Relaxed structures from a DFT study of the gas-phase oxidative addition Rh(acac)(cod) + N2H4 → Rh(acac)(NH2)2(cod); acac: acetylacetonate, cod: 1,5-cyclooctadiene

They can include metastable forms and fragments. Learned potentials proposed many of the starting structures.

A free molecule (13 C, 23 H, 2 N, 2 O and 1 Rh atoms, singlet), relaxed in ωB97X-D3(BJ):
41
pbc="F F F"
Rh 0.696 -0.204 0.344
C 1.831 2.837 -2.522
H 1.866 2.159 -3.389
H 2.868 2.982 -2.181
H 1.409 3.803 -2.828
C 1.039 2.182 -1.414
O 1.483 1.045 -1.06
C -0.07 2.855 -0.878
H -0.301 3.836 -1.294
C -0.873 2.403 0.19
C -1.971 3.308 0.707
H -2.053 4.244 0.139
H -2.93 2.769 0.669
H -1.769 3.542 1.764
O -0.775 1.293 0.785
C -0.507 -1.164 1.898
H -0.265 -0.549 2.769
C 0.447 -2.074 1.488
H 1.376 -2.096 2.06
C 0.153 -3.276 0.604
H -0.85 -3.651 0.862
H 0.855 -4.076 0.878
C 0.265 -3.043 -0.917
H -0.39 -3.756 -1.45
H 1.297 -3.245 -1.223
C -0.065 -1.64 -1.371
H 0.539 -1.245 -2.193
C -1.142 -0.912 -0.961
H -1.348 0.034 -1.47
C -2.209 -1.444 -0.021
H -3.175 -0.996 -0.301
H -2.318 -2.524 -0.197
C -1.961 -1.169 1.478
H -2.499 -1.919 2.085
H -2.381 -0.191 1.741
N 2.356 -1.297 -0.063
H 2.809 -0.7 -0.754
H 2.928 -1.178 0.772
N 1.809 0.607 1.785
H 2.581 1.076 1.312
H 1.246 1.372 2.157
